Computed values

| formula | symmetry | case | theory | remark | result |
|---|---|---|---|---|---|
| beta-Si3N4 | - | O_N–B_Si complex, charge 0, Cs symmetry, local vibrational mode: the only one, mainly a stretch of N-B | HSE06 at r2SCAN's lattice | may lie within the host's longitudinal optical band | harmonic vibrational frequency 1179 cm^-1 |
| interstitial C solute at the asymmetric Σ75 CSL boundary (3 -4 0)/(2 -11 10) (misorientation angle 52.2°) in CsCl-structure NiAl | - | site ranked 2 of 108 from the most stable by a learned potential, 0.81 solute atoms per nm² | RPBE | not checked against measurements; may depend on the cell's size | impurity segregation energy measured from its most stable position in bulk NiAl (negative if trapped) -1.50 eV |
| AlN, layered hexagonal, buckling suppressed by constraint, In dopant on 41.7% of cation sites | - | stress-free, one quasi-random Al28In20N48 cell | r2SCAN+rVV10 | the same calculation in HSE06 missed its lab check | calculated band-gap energy (counting any defect levels) 1.68 eV |
| SiClN(CH3)2 adsorbed on Mo/Si-terminated tetragonal MoSi2(110) | - | - | r2SCAN+rVV10//rev-vdW-DF2 | the same calculation in rev-vdW-DF2 missed its lab check | formation energy relative to CH4(g), NH3(g), SiH4(g), HCl(g) and H2(g) -0.74 eV |
| SiH2N(CH3)2 adsorbed on the (131) surface of C54-phase TiSi2 with mixed Si/Ti termination (lattice parameters a < b < c) | - | - | RPBE//rev-vdW-DF2 | the same calculation in rev-vdW-DF2 missed its lab check | formation energy (gas-phase reference states: CH4, NH3, SiH4, H2) 0.94 eV |
| single Ta adatom on 4H-SiC(0001), with one H on each top Si atom | - | including any reaction with the surface | rev-vdW-DF2 | the same calculation in r2SCAN+rVV10 missed its lab check; it reacts with the surface, and a lower structure may well be missing | −E_ads, relative to the free atom (positive for stable adsorption) 3.75 eV |
| Al(NMe2)3 adsorbed on bare W(110) | - | coverage 0.88 per nm², intact | rev-vdW-DF2 | - | shortest bond length between an Al atom of the adsorbate and an W atom of the surface 2.67 Å |
| the second transition state in the aqueous cleavage of the Si-N bond of Si(NH2)3-NHSiH3 (a cluster model of silicon nitride) by acid hydrolysis with H3O⁺ | - | 3 further explicit waters, etchant at 1 mol/L, associative path; at this point: 3 H transfers | ωB97M-V/SMD//B3LYP-D4 | - | Wiberg index of the scissile Si–N bond to the leaving group 0.76; intrinsic atomic orbital partial charge on the central silicon atom 1.72 e; partial charge on the leaving nitrogen from intrinsic atomic orbital analysis -1.18 e |
| Si vacancy near the SiO2/4H-SiC(0001) and (000-1) interfaces | - | 6.4 Å into the 4H-SiC from interface 2, the C face, (000-1), of 4H-SiC against SiO2, at a site bonded to 4 C | HSE | one site in one model; one charge is only metastable; this method missed its lab check | ε(-3/-4) − E_VBM, 4H-SiC 3.18 eV; E_CBM − ε(-3/-4) in 4H-SiC -0.04 eV; thermodynamic charge-state transition energy (-3/-4) measured from the valence band top of amorphous SiO2 5.63 eV; thermodynamic transition level (-3/-4), energy below the conduction band minimum of amorphous SiO2 1.85 eV |
| α-cristobalite SiO2(101) with 4.9 single silanols per nm² | - | reaction OH* + MeSO3H → O3SMe* + H2O (surface group's replacement), 1.63 nm² cell | transition-state theory on ωB97M-V//r2SCAN+rVV10 | not checked against measurements | log10 of the surface reaction rate constant in s⁻¹, starting from the adsorbed state, at 400 °C 5.6 |
| gaseous Al(SiH3)Cl2 | - | name: dichloro(silyl)aluminium | binary-encounter-Bethe (BEB) theory on Hartree-Fock orbitals with an ωB97M-V threshold | not checked against measurements | total cross section for ionization by electron impact at 100 eV 12.3 Å²; total cross section for ionization by electron impact at 200 eV 9.23 Å²; total cross section for ionization by electron impact at 500 eV 5.18 Å²; total cross section for ionization by electron impact at 1000 eV 3.08 Å² |
| CpH adsorbed on Ni/Si-terminated NiSi(010) (axes b < a < c) | - | - | r2SCAN+rVV10//rev-vdW-DF2 | the same calculation in rev-vdW-DF2 missed its lab check | adsorption energy E_ads (negative = bound) -2.72 eV; formation energy relative to CH4(g) and H2(g) 4.04 eV |
| ML NbOCl2 (structure type: NbOI2) | - | at +2% strain along the halogen-bridged axis with the other axis held, relaxed from a polar start | HSE06 on r2SCAN+rVV10 geometries | not checked against measurements | calculated band-gap energy 1.78 eV |
| monoclinic ZrO2 | No. 14 | H_i–V_O complex, in its lowest form at each charge | r²SCAN | one charge would lose its carrier to a band; not checked against measurements | charge-state transition level (-2/-1) referenced to the VBM 4.23 eV; pressure derivative of the (-1/-2) level position above the valence-band maximum 10 meV/GPa; pressure coefficient of the depth of the (-1/-2) charge transition level below the conduction band edge -9 meV/GPa |
| chlorine-covered silicon (001) 2×1 surface | - | neutral Ga atom on Si's site, 2.36 nm² cell | rev-vdW-DF2//r2SCAN+rVV10 | r2SCAN+rVV10 missed its lab check | segregation energy from the ninth to the top atomic layer, negative if favourable -0.10 eV; E_seg(9→2), negative = favourable 0.00 eV; segregation energy from layer 9 to layer 3 (between dimer rows), negative if favorable -0.15 eV; E_seg, 9th → 3rd layer, under a dimer row (negative if favorable) 0.10 eV; segregation energy from the ninth to the fourth atomic layer (between the dimer rows), negative if favourable -0.10 eV; E_seg(9→4), site below a dimer row, negative = favourable 0.09 eV |
| T-phase (P4mm) BaTiO3 (001) layer between two grounded Pt (001) contacts | - | 21 cation planes thick, ending in TiO2, fcc Pt strained to fit the film, abrupt single-domain model | HSE06 band edges on the r2SCAN+rVV10 line-up | this method missed its lab check; carriers spilled into the film in r2SCAN+rVV10, so barriers and fields reflect a pinned band edge, not the interface | EC − EF at the interface that the polarisation points away from 0.74 eV; electron Schottky barrier height with polarization pointing toward the interface 0.13 eV; hole barrier height for polarization directed away from the interface 2.58 eV; p-type SBH (polarization into the interface) 3.19 eV |
| SiH3OC(CF3)(CHC(CF3)(O))(ads) → SiH2OC(CF3)(CHC(CF3)(O))(ads) + H(ads) on Ir(111) | - | - | harmonic transition-state theory on RPBE//rev-vdW-DF2 | the path may rise further; it probably has a faster way to split; only an estimate, as no saddle converged | log10 γ at 300 °C, γ = reaction probability per gas-surface collision -9.5 |
| amorphous InGaZnO4 with one O atom replaced by N | - | at an O site originally bonded to Ga at 2.02 Å, In at 2.11 Å, In at 2.16 Å, In at 2.29 Å | HSE | a learned potential made the glass; not checked against measurements, and a related check on crystals missed; one site in one model; includes a lasting rearrangement of the glass | charge-state transition level (-1/+1) referenced to the VBM 1.70 eV |
| otherwise H-covered Si(001)-2×1 with rebonded SB steps | - | reaction SiHCl3(g) → SiHCl2* + Cl* (dissociative adsorption) at two neighbouring rebonded atoms at a step's foot (bare Si and bare Si), 4.73 nm² cell | transition-state theory on r2SCAN+rVV10 | this method missed its lab check on barriers; a barrierless path may exist; a lower path may exist | log10(rate/s⁻¹) per free site from the gas at 1 Torr, 400 °C 1.3; log10(rate/s⁻¹) per free site from the gas at 1 Torr, 600 °C 1.5; log10(rate/s⁻¹) per free site from the gas at 1 Torr, 800 °C 1.7; log10(rate/s⁻¹) per free site from the gas at 1 Torr, 1000 °C 1.9; log10 of the surface reaction rate constant in s⁻¹, starting from the adsorbed state, at 400 °C 9.7; log10 of the surface reaction rate constant in s⁻¹, starting from the adsorbed state, at 600 °C 10.3 |
| a Ga dangling bond (backed by two As and one O) near the interface of Al2O3 on Ga-terminated GaAs(001) | - | 0.8 Å into the GaAs from interface 1, the upper cation-terminated (001) face of GaAs against Al2O3, total charge 0, reaction: Ga• + HF → Ga-F + H | r²SCAN | one path at one site in one model; the released atom ends up bonded, not free; the start is hardly a minimum; not checked against measurements | forward activation energy 0.00 eV |
| amorphous MoO3 (a proxy for native Mo oxide) versus amorphous SiO2 at OH coverages of 4.1 and 4.1 nm⁻² respectively | - | initial uptake of dichlorobis(cyclopentadienyl)hafnium with no inhibitor, precursor at 10 Pa | transition-state theory on rev-vdW-DF2//r2SCAN+rVV10 (no better than guessing on published processes) | this method missed its lab check on sticking probabilities; first steps on ideal surfaces, not a film's selectivity; one patch of a glass that a learned potential made; the reference surface relaxed to a lower form; the slab has a lower form; this approach missed its lab check on selectivity; uptake on SiO2 may be too low; uptake on oxidised Mo is rough | decimal log of the ratio of uptake rates on oxidized Mo and on SiO2 at 150 °C 3.9; decimal log of the ratio of uptake rates on oxidized Mo and on SiO2 at 250 °C 4.5; decimal log of the ratio of uptake rates on oxidized Mo and on SiO2 at 350 °C 4.9 |
| amorphous In-Ga-Zn-O (In:Ga:Zn = 2:1:1) | - | O atom (of a hydroxyl; neighbours Zn at 1.98 Å (which has 5 O), In at 2.06 Å (5 O); H at 0.985 Å; 0.98 Å from the defect) at interstitial H (charge +1; as a hydroxyl; nearest metals Zn at 2.5 Å, In at 2.5 Å, In at 2.6 Å, Ga at 2.7 Å and In at 3.1 Å) | LAK ΔSCF on r2SCAN geometries | a learned potential made the glass; without the cell's charged background, about 0.2 eV higher per unit of positive charge | O 1s core-level binding energy shift relative to the O average in the defect-free film 1.10 eV |
| wurtzite GaN with 12.5% Mg on the cation sublattice compensated by V_N on 4.17% of N sites | - | stress-free, one quasi-random Ga42Mg6N46 cell | r²SCAN | the same calculation in r2SCAN+rVV10 missed its lab check | electronic dielectric constant in the basal plane 5.73; out-of-plane optical dielectric constant (parallel to c) 5.84 |
| MoSi2-type Au2Al | No. 139 | r2SCAN structure | r2SCAN with spin–orbit coupling + Boltzmann transport with a constant mean free path | the same calculation in r2SCAN missed its lab check; the lattice has imaginary phonons at 295 K in one or more functionals | apparent charge-carrier density from the modulus of the mean Hall constant at 295 K 3.45 ×10²² cm⁻³; 295 K Hall mobility per nm of MFP 1.60 cm2/V·s |